Computed values

With r2SCAN, we obtain for the $\mathrm{Hf_{Si}}$–$\mathrm{V_{O}}$ complex in quartz (SiO$_2$) in P3$_2$21 (charge +2, atom: O with 1 Si at 1.61 Å and 1 Hf at 1.94 Å, 1.9 Å from the defect) a Bader charge of O (ground state) of -1.38 e and a change in the Bader charge of O (from the perfect crystal) of 0.24 e. With r2SCAN, we obtain for an O atom (bonded to 1 Ti at 1.84 Å and 1 Ta at 1.92 Å with an angle of 153°; 3.5 Å from the defect's centre; 2.0 Å into the amorphous Ta2O5 from the electrode's outer plane) at interstitial H (2.4 Å into the amorphous Ta2O5 from the electrode's outer plane) in a stack of amorphous Ta2O5 between TiN(001) electrodes with 5.2 more O per nm² (remark: one small model of the interface) a Bader charge of O (ground state) of -1.13 e and a gain of electrons on the atom with a core hole (in the bands within about 1 eV of the Fermi level) of 0.00. With r2SCAN on r2SCAN+rVV10 geometries, we obtain for an O atom (in CO; bonded to C; one of 2 alike) of the adsorbed product of the step Co(C5H5)(CO)* → Co(C5H5)* + CO* (earlier: CoCp(CO)2 dissociates at its bond to CO) on bare (0001)-oriented cobalt surface (adsorption density 1.19 nm⁻²) (remark: the product may have lower forms) a Bader charge of O (ground state) of -1.16 e, a Bader charge of O (with the core hole, counting its charge) of -0.73 e and an adsorbate's gain of Bader electrons with the core hole (which overstates the charge transfer) of 1.01. Calculations on the $\mathrm{Mg_{Zr}}$–$\mathrm{Y_{Zr}}$ complex in m-ZrO$_2$ (q = -1) with r2SCAN yield a Bader charge of O (one atom 1.4 Å from the defect's centre) of -1.40 e, a Bader charge of O (one atom 1.7 Å from the defect's centre) of -0.76 e, a Bader charge of O (one atom 2.5 Å from the defect's centre) of -1.32 e, a Bader charge of O (one atom 2.7 Å from the defect's centre) of -1.38 e, a Bader charge of O (mean over 2 atoms 2.9 Å from the defect's centre, the lower in value of 2 sorts there) of -1.37 e and a Bader charge of O (one atom 2.9 Å from the defect's centre, the higher in value of 2 sorts there) of -0.77 e. Calculations on an O atom (bonded to H and C, and to Ti of the surface; donating an H bond to F) of intact adsorbed MeOH on anatase TiO$_2$(101) fluorinated to 5.2 terminal and 5.2 bridging F per nm² (adsorption density 0.86 nm⁻²) with r2SCAN on r2SCAN+rVV10 geometries yield a Bader charge of O (ground state) of -1.18 e, a Bader charge of O (with the core hole, counting its charge) of -0.75 e and an adsorbate's gain of Bader electrons with the core hole (which overstates the charge transfer) of 0.21. With r2SCAN, we obtain for the $\mathrm{Al_{Hf}}$–$\mathrm{La_{Hf}}$ complex in ordered Hf$_{0.5}$Zr$_{0.5}$O$_2$ in Pc (polar o-phase, (001) planes stacked Hf/Zr/Hf/Zr, q = -2) a Bader charge of O (one atom 1.2 Å from the defect's centre) of -1.43 e, a Bader charge of O (one atom 1.8 Å from the defect's centre) of -1.45 e, a Bader charge of O (one atom 2.3 Å from the defect's centre) of -1.44 e, a Bader charge of O (one atom 2.7 Å from the defect's centre) of -1.33 e, a Bader charge of O (one atom 2.8 Å from the defect's centre) of -1.31 e and a Bader charge of O (mean over 2 atoms 2.9 Å from the defect's centre) of -1.36 e. Calculations on the $\mathrm{Ba_{Hf}}$–$\mathrm{Li_{i}}$ complex in m-HfO$_2$ (q = -1) with r2SCAN yield a Bader charge of O (one atom 0.9 Å from the defect's centre) of -1.33 e, a Bader charge of O (one atom 2.2 Å from the defect's centre) of -1.33 e, a Bader charge of O (one atom 2.4 Å from the defect's centre) of -1.33 e, a Bader charge of Hf (one atom 2.6 Å from the defect's centre) of 2.59 e, a Bader charge of O (one atom 2.7 Å from the defect's centre) of -1.28 e and a Bader charge of Hf (one atom 2.8 Å from the defect's centre) of 2.62 e. Calculations on an O atom (in O2; bonded to O, and to Pd of the surface) of reacted O3 (split into O2 (on Pd) and O (on Pd)) on bare (111)-oriented palladium surface (adsorption density 0.95 nm⁻²) with r2SCAN on r2SCAN+rVV10 geometries (remark: other products may be lower) yield a Bader charge of O (ground state) of -0.29 e, a Bader charge of O (with the core hole, counting its charge) of -0.27 e and an adsorbate's gain of Bader electrons with the core hole (which overstates the charge transfer) of 0.91. Calculations on the $\mathrm{Si_{Al}}$–$\mathrm{V_{O}}$ complex in rhombohedral LaAlO$_3$ (q = +1) with r2SCAN yield a Bader charge of O (mean over 4 atoms 2.1 Å from the defect's centre) of -1.58 e, a Bader charge of La (one atom 2.7 Å from the defect's centre) of 2.05 e, a Bader charge of O (one atom 2.8 Å from the defect's centre) of -1.56 e, a Bader charge of La (mean over 2 atoms 2.8 Å from the defect's centre) of 2.08 e, a Bader charge of La (one atom 2.9 Å from the defect's centre) of 2.11 e and a Bader charge of Al (one atom 2.9 Å from the defect's centre) of 2.37 e. With r2SCAN on r2SCAN+rVV10 geometries, we obtain for a surface O atom (bonded to 3 In, and to Al of the adsorbate; 0.4 Å below the adsorbate-free surface's top heavy atom) beside the adsorbed product of the step O-H* + AlCl3 → O-AlCl2* + HCl on OH-terminated bixbyite In$_2$O$_3$(111) with a bridging OH density of 3.4 nm⁻² (adsorption density 0.56 nm⁻²) (remark: the product may have lower forms) a Bader charge of O (ground state) of -1.45 e and a Bader charge of O (with the core hole, counting its charge) of -0.88 e. With r2SCAN on r2SCAN+rVV10 geometries, we obtain for a surface O atom (bonded to H and 2 Al, and to W of the adsorbate; donating an H bond to O; 1.3 Å below the adsorbate-free surface's top heavy atom) beside intact adsorbed W(NtBu)2(NMe2)2 on amorphous Al$_2$O$_3$ with a surface OH density of 7.2 nm⁻² (adsorption density 0.45 nm⁻²) (remark: one small patch, and a learned potential made the glass; the surface is metastable, as it has a lower form; at best metastable, as a reacted form is lower) a Bader charge of O (ground state) of -1.50 e and a Bader charge of O (with the core hole, counting its charge) of -0.98 e. With r2SCAN, we obtain for the $\mathrm{Al_{Zn}}$–$\mathrm{Cu_{Zn}}$ complex in O1 Zn1 (q = 0) a Bader charge of O (one atom 1.2 Å from the defect's centre) of -1.45 e, a Bader charge of O (one atom 2.4 Å from the defect's centre) of -1.25 e, a Bader charge of O (one atom 2.5 Å from the defect's centre, the lower in value of 2 sorts there) of -1.43 e, a Bader charge of O (one atom 2.5 Å from the defect's centre, the higher in value of 2 sorts there) of -1.25 e, a Bader charge of O (one atom 2.6 Å from the defect's centre) of -1.44 e and a Bader charge of Zn (one atom 2.6 Å from the defect's centre) of 1.28 e. Calculations on the $\mathrm{O_{C}}$–$\mathrm{Sc_{Si}}$ complex in 4H-SiC (4H polytype, charge +1, on the C site with 4 Si at 1.88 to 1.90 Å and the Si site with 4 C at 1.88 to 1.89 Å, atom: O with 3 Si at 1.92 to 1.93 Å and 1 Sc at 2.12 Å, part of the defect) with r2SCAN yield a Bader charge of O (ground state) of -1.66 e. With r2SCAN on r2SCAN+rVV10 geometries, we obtain for a surface O atom (bonded to Ga, and to Si of the adsorbate; 0.5 Å above the adsorbate-free surface's top heavy atom) beside reacted SiH2I2 (split into SiH2 (on O) and 2 × I (on Ga)) on bare β-Ga2O3(010) (coverage 0.73 per nm²) (remark: the surface is metastable, as it has a lower form; other products may be lower) a Bader charge of O (ground state) of -1.48 e and a Bader charge of O (with the core hole, counting its charge) of -0.86 e. With r2SCAN on r2SCAN+rVV10 geometries, we obtain for an O atom (bonded to N, and to Mo of the surface) of intact adsorbed Co(CO)3(NO) on bare (110)-oriented molybdenum surface (adsorption density 0.89 nm⁻²) a Bader charge of O (ground state) of -0.61 e, a Bader charge of O (with the core hole, counting its charge) of -0.46 e and an adsorbate's gain of Bader electrons with the core hole (which overstates the charge transfer) of 0.81. Calculations on a surface O atom (bonded to Ru, and to Ti of the adsorbate; 0.8 Å above the adsorbate-free surface's top heavy atom) beside reacted TiBr4 (split into Br3Ti (on O and Ru) and Br (on Ru)) on Ru(0001) with one hcp-bound O atom per four top-layer Ru atoms (2×2 periodicity) (adsorption density 0.99 nm⁻²) with r2SCAN on r2SCAN+rVV10 geometries (remark: other products may be lower) yield a Bader charge of O (ground state) of -0.94 e and a Bader charge of O (with the core hole, counting its charge) of -0.66 e. With r2SCAN on r2SCAN+rVV10 geometries, we obtain for a surface O atom (bonded to Ta, and to Ta of the adsorbate; 0.1 Å below the adsorbate-free surface's top heavy atom; one of 2 alike) beside the adsorbed product of the step O-H* + O-TaCl4* → (O)2TaCl3* + HCl (earlier: TaCl5 binds at O-H and loses Cl as HCl) on amorphous Ta$_2$O$_5$ with a surface OH density of 4.7 nm⁻² (adsorption density 0.79 nm⁻²) (remark: one small patch, and a learned potential made the glass; the surface is metastable, as it has a lower form; the product may have lower forms) a Bader charge of O (ground state) of -1.10 e and a Bader charge of O (with the core hole, counting its charge) of -0.69 e. Calculations on the $\mathrm{P_{Si}}$–$\mathrm{V_{Zr}}$ complex in O4 Si1 Zr1 in I4$_1$/amd (q = -1) with r2SCAN yield a Bader charge of O (mean over 2 atoms 1.4 Å from the defect's centre) of -1.46 e, a Bader charge of O (mean over 2 atoms 2.5 Å from the defect's centre) of -1.43 e, a Bader charge of O (mean over 2 atoms 2.8 Å from the defect's centre) of -1.48 e, a Bader charge of O (one atom 2.9 Å from the defect's centre, the lower in value of 2 sorts there) of -1.43 e, a Bader charge of O (one atom 2.9 Å from the defect's centre, the higher in value of 2 sorts there) of -0.79 e and a Bader charge of Zr (one atom 3.3 Å from the defect's centre) of 2.75 e. Calculations on the $\mathrm{B_{Si}}$–$\mathrm{La_{Hf}}$ complex in zircon-type HfSiO$_4$ (q = 0) with r2SCAN yield a Bader charge of O (mean over 3 atoms 3.1 Å from the defect's centre) of -1.49 e, a Bader charge of Hf (one atom 3.9 Å from the defect's centre) of 2.73 e, a Bader charge of O (one atom 4.0 Å from the defect's centre) of -1.48 e, a Bader charge of O (one atom 4.2 Å from the defect's centre) of -1.49 e, a Bader charge of O (one atom 4.6 Å from the defect's centre) of -1.48 e and a Bader charge of O (one atom 4.8 Å from the defect's centre) of -1.49 e. Calculations on a surface O atom (bonded to 3 La, and to Hf of the adsorbate; 0.4 Å above the adsorbate-free surface's top heavy atom) beside intact adsorbed HfCl4 on bare h-La$_2$O$_3$(0001) (adsorption density 0.83 nm⁻²) with r2SCAN on r2SCAN+rVV10 geometries yield a Bader charge of O (ground state) of -1.29 e. With r2SCAN on r2SCAN+rVV10 geometries, we obtain for a surface O atom (bonded to Ir, and to Ti of the adsorbate; 0.8 Å above the adsorbate-free surface's top heavy atom) beside reacted TiBr4 (split into Br3Ti (on Ir and O) and Br (on Ir)) on Ir(111), with a quarter layer of O in fcc hollows (2×2) (coverage 0.98 per nm²) (remark: other products may be lower) a Bader charge of O (ground state) of -0.92 e and a Bader charge of O (with the core hole, counting its charge) of -0.66 e.